compound  symmetry  system  functional  remark  result  experiment
zinc silicon nitride(11-20) surface  #160  7.7 Å thick layer  HSE06@PBE  -  calculated bandgap 2.50 eV  -
In₃GaSbN₃  #6  -  r²SCAN  doubtful: it includes the strain energy of another functional's geometry  energy of mixing ΔE_mix (reference states: In₃GaN₄ and In₃GaSb₄, both in space group Pm) 241.0 meV/atom  -
Sc₂AlBiO₆  #146  -  SCAN  -  orientationally averaged effective hole mass (harmonic average) 1.802 m_e; energy of mixing ΔE_mix (reference states: Sc₃BiO₆ and Al₃BiO₆, both in space group R3) -12.11 meV/atom  -
Zn₂SSe  #156  selenium-site iodine (ISe), 25% I-doped, under +1% (0001) epitaxial strain  GGA-PBE  -  calculated largest E_g near the Fermi energy 1.258 eV; calculated ε(lowest unoccupied) − ε(highest occupied) 0.000 eV  -
MgSnBi₂  #160  neutral copper interstitial (Cuᵢ), simulation box of 28 atoms  SCAN  -  density of states N(E) averaged over approximately E_F ± 0.4 eV 0.230 states/eV per atom  -
w-boron nitride(11-20) surface  -  10.2 Å thick layer  GGA-PBE  -  EA 2.68 eV  BN (cubic, F-43m): electron affinity -0.3 eV
tin nitride  #159  neutral vacancy on the nitrogen sublattice (VN) (site 1 of 4), simulation box of 28 atoms  LDA  doubtful  total magnetic moment per cell 0.006 μB; largest atomic spin magnetic moment 0.001 μB  -
CdInAlO₄  #160  -  GGA-PBE  without LO-TO splitting  highest Γ-point phonon frequency 649 cm^-1  -
Ga₂TeSe  #186  neutral antisite tellurium on the selenium sublattice (TeSe), simulation box of 72 atoms  r²SCAN+D3(BJ)  -  average nearest-neighbor outward relaxation at the defect site 0.089 Å; displacement d_max of the most displaced host atom 0.094 Å  -
In2AlAs3  P3m1  Ge substituting for As (site 5 of 6), 1 in 24  PET-OMat-S (machine-learned potential)  -  substitution energy E_sub 1.06 eV  -
HfZr₃  #187  neutral vacancy on the zirconium sublattice (VZr) (next to 12 Zr), simulation box of 36 atoms  GGA-PBEsol  -  average nearest-neighbor outward relaxation at the defect site -0.020 Å; displacement d_max of the most displaced host atom 0.037 Å  -
orthorhombic osmium diboride(1 0 0) surface  #59  5.7 Å thick layer  GGA-PBE  -  workfunction 5.15 eV  -
Mn3Sn  P63/mmc  (0001) surface, 8.5 Å film  GGA-PBE  -  workfunction 4.40 eV  -
TiIrSi2  Pmc21  neutral Ti vacancy, 32-atom cell, from the pure elements  r²SCAN  -  energy of formation 1.34 eV  -
Sn3Ge3P5N3  P-6  -  GGA-PBE  -  density of states N(E) averaged over approximately E_F ± 0.4 eV 0.238 states/eV per atom  -
Al2InGaTe3Se  Immm  (010) surface, 14.6 Å film  GGA-PBEsol  -  workfunction 4.12 eV  -
InLiO  #123  oxygen-site fluorine (FO), 1/8 substitution  r²SCAN  -  substitution energy E_sub -2.11 eV  -
1T-tantalum disulfide  -  -  SCAN  -  density of states N(E) averaged over approximately E_F ± 0.2 eV 0.507 states/eV per atom; Fermi velocity averaged over the Fermi surface 5.296 10⁵ m/s  -
CoNiRu(0 1 0) surface  #44  3.5 Å thick layer  LDA  -  workfunction 5.08 eV  -
Si₆ON₇  #6  middle dopant pair  r²SCAN  doubtful: it includes the strain energy of another functional's geometry  pair binding energy (negative = bound) -2.048 eV  -
NaLiNb₂O₆  #146  neutral antisite sodium on the lithium sublattice (NaLi), 40-atom supercell, referenced to the pure elements  GGA-PBE  -  energy of formation 0.37 eV  -
fcc platinum  -  neutral vacancy (VPt), simulation box of 27 atoms  r²SCAN  -  density of states N(E) averaged over approximately E_F ± 0.4 eV 1.337 states/eV per atom  -
RuCuAl₄  #123  neutral vacancy on the aluminum sublattice (VAl), 24-atom supercell, referenced to the pure elements  GGA-PBEsol  -  energy of formation 1.62 eV  -
TaW2MoN4  P3m1  neutral Mo vacancy, 32-atom cell, from the pure elements  GGA-PBEsol  -  energy of formation 1.36 eV  -